| formula | symmetry | system | experiment | functional | surface energy [J/m²] |
|---|---|---|---|---|---|
| TaC | P63/mmc, No. 194 | (10-10) slab | TaC (phase not stated): mean surface energy 1.29 J/m² (1373 K) | r²SCAN | 2.28 |
| K2HgZn2SiTe6 | C2/c, No. 15 | (001) slab | - | r²SCAN | 0.17 |